First-principles data

Nb3Mn2Pd (P4/mmm) was studied in HISS, where its computed VBM–CBM gap equals 0.00 eV. Within SCAN, Ta2Ti2VN5 (P-6m2) is found to have a mean density of states in a window of roughly ±0.2 eV centred on EF of 0.504 states/eV per atom. monoclinic Ba₂SeS₂ (C2/m) was studied in PBEsol, where its electron effective mass equals 0.39 mₑ. orthorhombic ordered In₀.₇₅Ga₀.₂₅As₀.₇₅Sb₀.₂₅ (Pmm2) was studied in BEEF-vdW, where its average volume per atom equals 30.3 A^3/atom. Zr2PtPd (Cmmm) was studied in PBEsol, where its incompressibility equals 151 GPa. Within LAK, Hf2CAs (P63/mmc) is found to have a mean density of states in a window of roughly ±0.2 eV centred on EF of 0.411 states/eV per atom. ZrMo3N2 (Amm2) was studied in SevenNet-0 (machine-learned potential), where its frequency of the lowest Γ-point optical mode (negative values denote imaginary frequencies) equals -96.10 cm⁻¹. tetragonal Sc₂Ag₃ (I4/mmm) (pressure: 10 GPa) was studied in r2SCAN, where its mean density of states in a window of roughly ±0.2 eV centred on EF equals 0.580 states/eV per atom. tetragonal Ti₅Cu₃ (P4/mmm) was studied in r²SCAN+rVV10, where its enthalpy of formation equals -0.10 eV per atom. tetragonal Ti₂CuGe (P4/mmm) (-1% biaxial strain parallel to (001)) was studied in HSE06, where its computed VBM–CBM gap equals 0.00 eV. rhombohedral ordered In₀.₅Ga₀.₅YN₂ (R3m) (+2.4% strain applied along the [112̄0] axis) was studied in r2SCAN (remark: doubtful), where its relative permittivity εr (electronic contribution, averaged over directions) equals 6.900 and its n∞ (orientational average) equals 2.627. triclinic AsCl₂Br (P1) (pressure: 8 GPa) was studied in PET-OMat-S+D3(BJ) (machine-learned potential) (remark: without LO-TO splitting), where its highest optical phonon frequency at Γ equals 339 cm⁻¹.